1. monoclinic CdHg5SeS5 (No. 6): DFT (PBE) energy of mixing ΔE_mix (reference states: CdHg5S6 and CdHg5Se6, both in space group Pm) 7.178 meV/atom